Computed values

Formula; System; Functional; new oxygen–hydrogen bond length in the product [Å]
SiO2(101) (α-cristobalite) with a surface hydroxyl density of 4.9 nm⁻² in the form of single silanols; "etch step (*O)SiF3 + HF(g) + HF(g) → *OH + HF(g) + SiF4(g) (HF breaking the last Si-O back bond, with a second HF as the proton's relay; once the site has reacted with 2 HF), 1.63 nm² cell"; r2SCAN+rVV10; 0.96